Computed values

rev-vdW-DF2 gives SiCl3OC(CH3)(CHC(CH3)(O)) adsorbed on Si-terminated NiSi2(111) (remark: a lower, chelated state may have been missed) a zero-point energy change on adsorption of -0.01 eV, a net Bader charge on the adsorbate of -1.34 e, a work function change on adsorption (one adsorbate per 1.54 nm²) of -0.08 eV and a highest harmonic wavenumber of the adsorbate of 3072 cm-1. transition-state theory on r²SCAN+rVV10 predicts that the reaction Mg-O + H2O → Mg-OH + H-O of one molecule with one Mg-O bond in amorphous MgAl2O4 (at one 2.14 Å bond picked for a low product, with the attacked Mg bonded to 5 O, and the leaving O to 2 Al and 2 Mg at angles of 106°, 116° and 130° to the bond) (remark: not checked against measurements; a learned potential made the glass; other bonds change too; may be several orders of magnitude too high; the search is unsure in glasses with a metal; includes a lasting rearrangement of the glass; no tunnelling or back reaction) has a log10 of the rate per bond in s⁻¹ (in equilibrium with the gas at 1 bar, 25 °C) of 2.6. transition-state theory on optB88-vdW//r²SCAN+rVV10 predicts that the reaction Hf(NMe2)4 → C8H23HfN4* + H* (by C-H scission; Hf(NMe2)4 = tetrakis(dimethylamido)hafnium) at a full inhibitor layer of acetylacetone (enol) (bound by Hacac → C5H7O2* + H*; 2.6 per nm²) on bare C54-TiSi2(001) (1.57 nm² cell, gas at 10 Pa) (remark: not checked against measurements; other bonds change too; the slab has a lower form; with estimated vibrations) has a log10 of the net rate per site in s⁻¹, ignoring competing reactions (150 °C) of -18.3, a log10 of the net rate per site in s⁻¹, ignoring competing reactions (250 °C) of -16.2 and a log10 of the net rate per site in s⁻¹, ignoring competing reactions (350 °C) of -14.7. r²SCAN+rVV10 predicts that the reaction Si-O + H2O → Si-OH + H-O of one molecule with one Si-O bond in porous organosilicate glass (SiCOH) with two methyl groups to three Si (modelled as Si27C18O45H54) (at one 1.63 Å bond picked as typical, with the attacked Si bonded to 3 O and 1 C, and the leaving O to 2 Si at an angle of 134° to the bond, at the transition state) (remark: the glass is a bond-switching model) has an imaginary wavenumber with the rest of the glass held still of 133 cm-1, a distance from the attacked Si to the leaving O of 1.87 Å, a distance from the attacked Si to the molecule's O of 1.81 Å, a distance from the molecule's O to the transferred H of 1.47 Å and a distance from the leaving O to the transferred H of 1.05 Å. r²SCAN-D4//ωB97X-D3(BJ) predicts that the gas-phase DI channel e⁻ + MoHCl4 → 2e⁻ + MoHCl3⁺ + Cl (remark: not checked against measurements) has a thermochemical threshold energy at 0 K of 11.27 eV. PW6B95-D3(BJ)//ωB97X-D3(BJ) predicts that gaseous MoO2 (remark: the singlet is spin-contaminated, so the true gap may be twice this) has an energy of the singlet relative to the triplet of 22.8 kJ/mol. hybrid DFT (HSE06) predicts that the titanium–oxygen complex (Ti_In–O_i) in c-indium oxide (charge 0, spin 1/2, on the In site with 6 O at a mean 2.19 Å, about C1 symmetry, nucleus: Ti with 7 O at 1.85 to 2.23 Å, part of the defect, 1.85 Å from the atom with the most spin) (remark: this charge is never the stable one) has a net spin on the atom (in its Voronoi cell) of -0.046 electrons, a net s spin on the atom (in its PAW sphere) of -0.002 electrons, a net p spin on the atom (in its PAW sphere) of -0.003 electrons and a net d spin on the atom (in its PAW sphere) of -0.046 electrons. HSE06-D3(BJ)//r²SCAN+rVV10 gives the reaction RuCpEt(CO)2 → Ru(C5H5)Et(CO)* + CO (RuCpEt(CO)2 = dicarbonyl(cyclopentadienyl)(ethyl)ruthenium) on amorphous Si3N4 with 4.3×10¹⁴ cm⁻² NH2 and 4.3×10¹⁴ cm⁻² NH (1.16 nm² surface unit cell) (remark: r2SCAN+rVV10 missed its lab check on barriers; an approximate top, which may be no true saddle; its edge-sharing tetrahedra may be unusually reactive; one patch of a glass that a learned potential made; the slab has a lower form) an activation barrier (from the adsorbed state) of 2.24 eV and a transition-state energy (relative to the separated reactants) of 1.33 eV. PBEsol + dilute-defect thermodynamics with r²SCAN vibrations gives an aluminum-on-copper antisite defect (Al_Cu) in CuAl [C2/m] (multiplicity 2, point symmetry C_2h, lattice angle β = 125°) (remark: not checked against measurements) a log10 of the equilibrium concentration per lattice site at 400 °C (stoichiometric crystal) of -4.4, a log10 of the equilibrium concentration per lattice site at 400 °C (0.2 at.% excess Al) of -3.2 and a log10 of the equilibrium concentration per lattice site at 400 °C (0.2 at.% excess Cu) of -5.3. harmonic transition-state theory on RPBE//rev-vdW-DF2 predicts that the reaction CH3CH2CH3* → CH3CHCH3* + H* on Ni/Si-terminated NiSi(111) has a log10 of the backward rate constant in s⁻¹ (300 °C, per site at unit coverages) of -3.5 and a log10 of the reaction probability per collision from the gas (300 °C) of -15.8. CCSD(T)//ωB97X-D3(BJ) gives the gas-phase dissociation RuOI2 → RuI2 + O (remark: not checked against measurements; some of this molecule's thresholds have a large triples correction; a ground state's spin is unsure) a bond dissociation energy at 0 K of 4.65 eV. hybrid DFT (HSE06) gives DB_In (back bonds to 2 P + 1 O) near the Al2O3/InP interface on the In-terminated (001) face of InP (0.4 Å into the InP from interface 2, the lower cation-terminated (001) face of InP against Al2O3, total charge 0, reaction: among the atoms of In• + HF, a step that breaks In-O, In-O, Al-O and O-H and forms In-O, In-O, In-O and O-H) (remark: one path at one site in one model; not checked against measurements) a reaction energy from separated reactants to separated products of 0.91 eV.